Calculated properties

TiAgAl2 (P4mm, no. 99), neutral vacancy on the Al sublattice (V_Al) (next to 8 Al and 4 Ti), 32-atom supercell, referenced to the pure elements
functional: r2SCAN+D3(BJ)-ATM
energy of formation: 1.77 eV

YHfNi2Al4 (Amm2, no. 38), neutral Al on the Hf site (Al_Hf), 32-atom supercell, referenced to the pure elements
functional: DFT (r2SCAN)
energy of formation: 1.28 eV

WMo3S6Te2 (Pm, no. 6), neutral H in an interstitial position (H_i), 24-atom supercell, referenced to the pure elements
functional: DFT (LDA)
remark: doubtful: it includes the strain energy of another functional's geometry
energy of formation: 0.75 eV

MoCuAl10 (P-1), neutral B interstitial, 36-atom cell, from the pure elements
functional: DFT (r2SCAN)
energy of formation: 1.01 eV